Calculated properties

| Formula | Space group | Method | Magnetization M [μB/atom] |
|---|---|---|---|
| monoclinic Bi3Li3O10Si2 | Pc | r2SCAN | 0.0 |